First-principles data

Crystal, Symmetry, Method, Mean atomic volume [Å³ per atom]
Rh3PtAl4, P4/mmm, r²SCAN, 14
AcTlSe2, R-3m, PBEsol, 33
MgTl2SiSe4, I-42m, AM05, 27
Ti6Ru4CuRh, I4/mmm, PBEsol, 14
strontium orthostannate, Cmce, MACE-MPA-0 (machine-learned potential), 15
Rh6CuNiAl4, I4/mmm, SevenNet-0 (machine-learned potential), 14
Fe3Pt4Ni2, C2/m, PBEsol, 13
NaLiInGaS4, I-4, HSE06, 24
Sr2NH, Fd-3m, MS2, 20
Nb2Ti3C5, C2/m, SevenNet-l3i5 (machine-learned potential), 11
VAl12, Im-3, r2SCAN+rVV10, 16
Sr2IrPt, R3m, PBEsol, 33